Calculated properties

With r2SCAN+U, we obtain for CuZn₂IrO₆ in #14 a states at the Fermi level per eV per atom of its element (Cu 3d) of 0.015, a states at the Fermi level per eV per atom of its element (Zn 3d) of 0.005, a states at the Fermi level per eV per atom of its element (Ir 5d) of 0.22 and a states at the Fermi level per eV per atom of its element (O 2p) of 0.051. Calculations on Pd₂SnSe₃ in #164 with r2SCAN yield a states at the Fermi level per eV per atom of its element (Pd 4d) of 0.72, a states at the Fermi level per eV per atom of its element (Sn 5s) of 0.14, a states at the Fermi level per eV per atom of its element (Sn 5p) of 0.70 and a states at the Fermi level per eV per atom of its element (Se 4p) of 0.59.